{"compound": "beta-quartz silicon dioxide", "method": "PBE+D2", "remark": "doubtful: it includes the strain energy of another functional's geometry", "ΔE relative to C2/c [meV per atom]": -4.82}